DFT results

SiF₂ adsorbate on a bare m-ZrO₂(1̄11) slab, 0.75 intact molecules per nm² by r2SCAN+rVV10 (remark: electrons probably enter the slab's conduction band, so it's sensitive to the cell and method; a bond of the surface opens) => shortest bond from adsorbate F to surface Zr 2.58 Å, shortest bond from adsorbate Si to surface O 1.58 Å, largest change in Si-F bond length on adsorption 0.029 Å